Computed values

AgGaAl [P3m1, No. 156]
functional: r2SCAN
shear modulus G: 39.8 GPa
E: 104 GPa
transverse contraction ratio: 0.31
density: 6.79 g cm⁻³
incompressibility K: 88.6 GPa
universal anisotropy index A^U: 0.73

CuIn4SnS8 [R3m, No. 160]
functional: r2SCAN
shear modulus G: 24.9 GPa
E: 67.0 GPa
transverse contraction ratio: 0.34
density: 4.76 g cm⁻³
incompressibility K: 71.5 GPa
universal anisotropy index A^U: 1.1

TaVB [Pnma, No. 62]
functional: r2SCAN
shear modulus G: 171 GPa
E: 421 GPa
transverse contraction ratio: 0.23
density: 11.2 g cm⁻³
incompressibility K: 261 GPa
universal anisotropy index A^U: 0.14

TmAgSe2 [P2_12_12_1, No. 19]
functional: r2SCAN
shear modulus G: 25.4 GPa
E: 66.8 GPa
transverse contraction ratio: 0.31
density: 7.48 g cm⁻³
incompressibility K: 59.6 GPa
universal anisotropy index A^U: 0.12
measured: density = 7.35 g/cm³ (orthorhombic, AgErSe2 type, X-ray density)

Ti4CrGa3 [I4/mmm, No. 139]
functional: r2SCAN
shear modulus G: 43.3 GPa
E: 118 GPa
transverse contraction ratio: 0.36
density: 6.26 g cm⁻³
incompressibility K: 142 GPa
universal anisotropy index A^U: 6.4

SrNi2P2 [I4/mmm]
functional: r2SCAN
shear modulus G: 43.2 GPa
E: 110 GPa
transverse contraction ratio: 0.27
density: 5.28 g cm⁻³
incompressibility K: 77.9 GPa
universal anisotropy index A^U: 1.0

BaAg2SnGe [I4mm, No. 107]
functional: r2SCAN
shear modulus G: 29.2 GPa
E: 75.2 GPa
transverse contraction ratio: 0.29
density: 7.24 g cm⁻³
incompressibility K: 58.7 GPa
universal anisotropy index A^U: 0.22

Pt6GaSn [P4/mmm]
functional: r2SCAN
shear modulus G: 75.1 GPa
E: 203 GPa
transverse contraction ratio: 0.35
density: 18.1 g cm⁻³
incompressibility K: 230 GPa
universal anisotropy index A^U: 0.09